DFT results

| formula | symmetry | system | theory | remark | formation enthalpy [eV per atom] | experiment |
|---|---|---|---|---|---|---|
| BaCu₃O₅Sr | C2/m | C2/m-ordered, unlike-pair fraction 100% | SevenNet-l3i5 (machine-learned potential) | - | -1.4 | - |
| CrVO4-type GaO₄P | - | - | PBEsol | - | -2.2 | GaO4P (trigonal, P3121): formation enthalpy -1413 kJ/mol |
| GeLi₂O₃ | Cmc2₁ | - | SevenNet-0+D3(BJ) (machine-learned potential) | - | -2.1 | - |
| AgAu₅Bi₂Ga₂ | P3m1 | - | OFR2 | doubtful: it includes the strain energy of another functional's geometry | 0.0 | - |
| CuH₆PbTi | F4̄3m | - | r2SCAN | doubtful: it includes the strain energy of another functional's geometry | 0.2 | - |
| RhMn3Ag2 | Amm2 | - | BEEF-vdW | not the ground state; doubtful: it includes the strain energy of another functional's geometry | 0.2 | - |
| Al₃Co₄Ni | Immm | - | SevenNet-l3i5 (machine-learned potential) | - | -0.4 | - |
| Pd2CuSn | P4/mmm | - | HSE06 | - | -0.5 | - |
| AlNaSe₂ | I4̄2d | - | r²SCAN+D3(BJ) | doubtful: it includes the strain energy of another functional's geometry | -1.2 | - |
| AgIn₂Pt₃ | P4/mmm | - | HSE06 | doubtful: it includes the strain energy of another functional's geometry | -0.4 | - |
| Fe2MnPd | Fm-3m | - | MS-PBEl | - | 0.1 | - |
| CuInS₄Sn | Imma | - | PBEsol | - | -0.5 | - |
| Al₃InS₄ | P6₃mc | - | PBEsol+D3(BJ) | - | -0.8 | - |
| Co₃Fe₄Mn | I4/mmm | - | RPA@PBEsol | doubtful: it includes the strain energy of another functional's geometry | 0.0 | - |
| BH₅Hg | C2/c | - | SevenNet-l3i5 (machine-learned potential) | - | 0.2 | - |
| MgNi₂ | Pnma | - | r²SCAN+rVV10 | - | 0.0 | MgNi2 (MgNi2 type (C36), P63/mmc): formation enthalpy -55.3 kJ/mol, or -0.191 eV/atom (298 K) |